Computed values

r2SCAN predicts that CeKSe₄(100) surface (space group P4/nbm, tetragonal) (9.4 Å film) has a net spin moment of 0.17 μB/atom.
HSE06+D3(BJ) predicts that Hf₄SSe₉Zr (space group P3m1, trigonal) has a theoretical largest spacing between adjacent energy levels near the Fermi level of 1.072 eV and a theoretical E_LUMO − E_HOMO of 1.072 eV.
r2SCAN+D3(BJ) gives C substituting for Se in 1T-TiSe2 (space group P-3m1) (1 in 18) a unit-cell edge length a of 3.522 Å, a lattice constant c of 5.956 Å, an average distance from the impurity site to the 3 nearest atoms of 1.955 Å and a change in average atomic volume of -2.365 %.
r2SCAN gives As₁₂GeIn₁₁Rb₁₂ (space group Cm, monoclinic) a unit-cell edge length a of 18.02 Å, a b of 13.37 Å and a lattice constant c of 11.31 Å.
PBEsol gives NaNiO₂(100) surface (space group Pmmn, orthorhombic) (8.4 Å film) (remark: doubtful) a WF of 4.26 eV.
SevenNet-l3i5 (machine-learned potential) gives V-phase AlSc₂Si₂ a ΔH_f of -0.72 eV atom⁻¹.
HSE06 predicts that ordered MgIn₄.₅Ga₀.₅ (space group P4/mmm, tetragonal) has a near-Fermi-level density of states (DOS, window half-width ≈ 0.4 eV) of 0.414 states/eV per atom.
PBEsol+DMFT predicts that Zr substituting for Nb in NbMoAl6 (space group C2/m) (1 in 4) has a largest long-lived d-shell local moment in the paramagnetic state of 0.406 Bohr magnetons and a max. d-shell μ_inst of 1.750 Bohr magnetons.
r2SCAN predicts that an Al-on-Sn substitution (AlSn) (site 3 of 3) in BiSe₆Sn₅ (space group C2/m, monoclinic) (1 in 20) (remark: doubtful: the cells may differ in a second way, such as a distortion that only some of them made, so their differences needn't come from the stated change) has a unit-cell edge length a of 7.220 Å, a b of 13.81 Å, a lattice constant c of 7.250 Å, an average distance from the impurity site to the 6 nearest atoms of 2.619 Å and a change in average atomic volume of 1.797 %.
HSE06 gives HLuOSe(010) surface (space group P2₁/m, monoclinic) (7.8 Å film) a surface energy of 0.62 J m⁻².
MS-B86bl gives P substituting for N in Y5N (space group R-3m) (1 in 4) (remark: doubtful: it includes the strain energy of another functional's geometry) a substitution energy of 0.47 eV.
r2SCAN gives Co₆NbTi (space group Fm-3m, cubic) a near-Fermi-level density of states (DOS, window half-width ≈ 0.4 eV) of 0.968 states/eV per atom.
r2SCAN+SOC predicts that neutral antisite Rh on the In sublattice (RhIn) in InLaRh (space group P31m, trigonal) (27-atom cell) has a near-Fermi-level density of states (DOS, window half-width ≈ 0.4 eV) of 0.694 states/eV per atom.
PBEsol predicts that HfN₈Nb₂V₂Zr₃ (space group P1, triclinic) has an atomic volume of 10.8 Å3/atom.
vdW-DF gives neutral antisite Ge on the Ru sublattice (GeRu) in Ge₂LaNiRu (space group I-4m2, tetragonal) (25-atom cell, from the pure elements) (remark: doubtful: it includes the strain energy of another functional's geometry) an E_form of 1.27 eV.
PBEsol gives Ba₃SnTe₄ (space group Pmm2, orthorhombic) an atomic volume of 39.9 Å3/atom.
r2SCAN gives γ-CuMoO₄ (space group P-1, triclinic) a ΔH_f of -1.63 eV atom⁻¹.
r2SCAN gives a film with its surfaces parallel to the (100) planes of AlMg₂Zn₂ (about 13 Å thick (on the ordered crystal's own axes), with Pb for the outermost Mg) (remark: doubtful) a near-Fermi-level density of states (DOS, window half-width ≈ 0.2 eV) of 0.375 states/eV per atom.
PET-MAD-S 1.6 (machine-learned potential) gives Al₃Ca₂Ir₂ (space group C2/m, monoclinic) an atomic volume of 19.9 Å3/atom.
HISS gives a neutral F vacancy in CoIrF6 (space group R-3) (32-atom cell) a net μ_spin per cell of 15 Bohr magnetons and a largest local magnetic moment (spin contribution) of 2.732 Bohr magnetons.
PBEsol+DMFT predicts that the (101) surface of BaMn2Ge2 (space group I4/mmm) (3.8 Å film) has a largest long-lived d-shell local moment in the paramagnetic state of 3.320 Bohr magnetons and a max. d-shell μ_inst of 3.511 Bohr magnetons.
MACE-MPA-0 (machine-learned potential) gives the (100) surface of VRuNiGa (space group I-4m2) (5.7 Å film) a surface energy of 2.00 J m⁻².
r2SCAN+D3(BJ)-ATM predicts that MgCu2SiS4 (space group Pmn21) has a theoretical largest spacing between adjacent energy levels near the Fermi level of 2.283 eV and a theoretical E_LUMO − E_HOMO of 2.283 eV. Experiment gives it a band gap of 3.2 eV (orthorhombic).
r2SCAN+D3(BJ)-ATM gives a Si-on-As substitution (SiAs) (next to 1 Al and 3 Ga) in Al₂AsGa₂N₃ (space group P1, triclinic) (1 in 4) (remark: doubtful: it includes the strain energy of another functional's geometry) a substitution energy of 0.94 eV.